With transition-state theory on optB88-vdW//r²SCAN+rVV10 (no better than guessing on published processes), we obtain for the initial uptake of tetrakis(tert-butoxo)hafnium after the inhibitor acetylacetone (enol) (100 Pa; a full layer wherever it stays) on bare W(110) versus amorphous Si₃N₄ with 4.3 NH₂ and 4.3 NH per nm² (p_precursor = 10 Pa) (remark: r2SCAN+rVV10 missed its lab check on sticking probabilities; first steps on ideal surfaces, not a film's selectivity; one patch of a glass that a learned potential made; the limits are for a further step that takes 1 s or no time; the slab has a lower form; this approach missed its lab check on selectivity; uptake on W(110) may be too high) a lower limit of log10 of the uptake-rate ratio W(110)/Si₃N₄ at 150 °C of 51.5, a lower limit of log10 of the uptake-rate ratio W(110)/Si₃N₄ at 250 °C of 41.5, a lower limit of log10 of the uptake-rate ratio W(110)/Si₃N₄ at 350 °C of 34.7, an upper limit of log10 of the uptake rate on W(110) over that on Si₃N₄ at 150 °C of 61.8, an upper limit of log10 of the uptake rate on W(110) over that on Si₃N₄ at 250 °C of 49.9 and an upper limit of log10 of the uptake rate on W(110) over that on Si₃N₄ at 350 °C of 41.8.